Simulation summary

We ran ωB97X-D3(BJ) on the pre-reactive complex for the protonolysis reaction MoBr4 + H2O2 → Mo(OOH)Br3 + HBr in the gas phase (S = 1) and found that its r_H–Br (bond formed during the reaction) is 2.41 Å and its Mayer bond order (MBO) of the H–Br bond created during the reaction is 0.07.